Calculations on the (110) surface of ScPdIn2 [C2/m] (6.7 Å film) with DFT-PBEsol (remark: doubtful) yield a N(E) within ~0.2 eV of EF of 0.835 states/eV per atom.

Calculations on the (11-20) CrI₆TlV surface [#149] (14.2 Å film) with HISS yield a calculated bandgap of 1.63 eV.

With DFT-PBEsol, we obtain for As₂In₅PSb₂ [#119] (remark: without LO-TO splitting) a top zone-centre optical mode of 284 cm⁻¹.

Calculations on the (100) D022 Ni₃W surface (3.5 Å film) with DFT-PBEsol yield an electron work function of 5.09 eV.

With vdW-DF-C09, we obtain for the (10-10) ScZn₂ surface [#194] (4.5 Å film) a N(E) within ~0.2 eV of EF of 1.215 states/eV per atom.

With r2SCAN+SOC, we obtain for the (111) surface of Y6Al2N [Fm-3m] (5.5 Å film) a N(E) within ~0.2 eV of EF of 1.215 states/eV per atom.

With DFT (LDA), we obtain for CGeSi₆ [#160] a N(E) within ~0.4 eV of EF of 0.071 states/eV per atom.

Calculations on the (110) L21 AlCu₂Mn surface (4.1 Å film) with PBEsol+DMFT yield a largest paramagnetic-state d-shell local moment at long times of 3.736 Bohr magnetons and a largest equal-time local magnetic moment of any d shell of 3.829 Bohr magnetons.

Calculations on substitutional sodium on the lithium site (site 1 of 2) in wurtz-kesterite Li₂Se₄SnZn (1 in 8) with DFT-r2SCAN yield a ΔE_sub of 0.32 eV.

Calculations on the (110) C₂HfN₃Ti₄ surface [#107] (4.3 Å film) with DFT-PBEsol yield a N(E) within ~0.2 eV of EF of 0.404 states/eV per atom.

With DFT-r2SCAN, we obtain for the (001) surface of La2Au [Pnma] (18.8 Å film) an average nearest-neighbour interatomic distance of 3.026 Å, an extent of the slab's atomic coordinates along the surface normal of 17.37 Å and a shortest interatomic distance d_min of 2.963 Å.

With DFT-r2SCAN, we obtain for the (11-20) surface of MgB [R-3m] (7.8 Å film) a surface energy σ of 1.67 J m⁻².

Calculations on neutral oxygen in an interstitial position in AlIn₇N₈ [#156] (48-atom cell, from the pure elements) with DFT-r2SCAN yield an energy of formation of -1.12 eV.

Calculations on Sn substituting for Cu (site 3 of 3) in η2-AlCu [C2/m] (1 in 15) with DFT-HSE06 (remark: doubtful) yield a ΔE_sub of 2.55 eV.

With SOGGA, we obtain for Hf₃InTi₂ [#65] (remark: doubtful: it includes the strain energy of another functional's geometry) a formation energy from the elements of -0.08 eV/atom.

With DFT-HSE06, we obtain for the (110) Pt₅Ru surface [#123] (7.7 Å film) (remark: doubtful: it includes the strain energy of another functional's geometry) a surface energy σ of 2.25 J m⁻².